First-principles data

Compound & Space group & System & Method & Wavenumber below which vibrational modes carry 50% of the heat current [cm^-1] & Wavenumber below which vibrational modes carry 90% of the heat current [cm^-1] \\
\hline
potassium strontium orthovanadate & P212121 & 300 K & r²SCAN & 59 & 189 \\
K2CdCr2O8·2H2O & P-1 & 300 K & r²SCAN & 45 & 135 \\
CaLa2Se4 & I-42d & 600 K & r²SCAN+rVV10 & 44 & 133 \\
Tb2OSeF2 & P63/m & 600 K & r²SCAN & 49 & 142 \\
nickel(II) selenate & Cmcm & 300 K & r²SCAN+U & 77 & 186 \\
TaVO4 & I41md & 300 K & r²SCAN+U & 70 & 214 \\
brownmillerite Ca2MnFeO5 & - & 600 K & r²SCAN+U & 72 & 303 \\
ordered Sn0.5Ge0.25Si0.25 & I-42d & 300 K & r²SCAN & 35 & 66 \\
double perovskite Ba2MnMoO6 & - & 600 K & r²SCAN+U & 73 & 232 \\
TlPTeO5 & P-1 & 300 K & r²SCAN & 64 & 393 \\
gallium trifluoride & Cmcm & 600 K & r²SCAN & 66 & 356 \\
orthorhombic Y2TiO5 & - & 300 K & r²SCAN & 62 & 177 \\